Crystal & Symmetry & Theory & Result \\
\hline
tetragonal F5 Fr2 Zn1 & P4/mmm & r2SCAN shifted to the HSE06 gap & RI (long-wavelength limit) 1.61; high-frequency dielectric constant 2.58; refractive index at 589 nm 1.79; Δn(λ → ∞) 0.186; double refraction for 589 nm light 0.410; absorption threshold for vertical transitions at α = 1 μm⁻¹ 2.07 eV \\
monoclinic Ba1 Co1 F5 & C2/m & r2SCAN+U shifted to the HSE06 gap & RI (long-wavelength limit) 1.62; high-frequency dielectric constant 2.63; refractive index at 589 nm 1.64; Δn(λ → ∞) 0.103; double refraction for 589 nm light 0.116; reciprocal dispersive power 36 \\